[r²SCAN on r²SCAN+rVV10 geometries] glassy Nb2O5, reaction Nb-O + HBr → Nb-Br + H-O of one molecule with one Nb-O bond, local geometry of one bond selected for a low transition state: length 3.39 Å, Nb–O–Nb angles involving it 113° and 134°, 5 O nearest neighbours at the attacked Nb, 2 Nb at the leaving O (remark: the same calculation in r2SCAN+rVV10 missed its lab check on reaction energies; a learned potential made the glass; other bonds change too; the search is unsure in glasses with a metal; the molecule falls apart with no barrier; the attacked bond doesn't fully break; counted from a lower form of the glass): reaction energy ΔE referenced to the isolated molecule and the bare glass, negative if favorable = -0.55 eV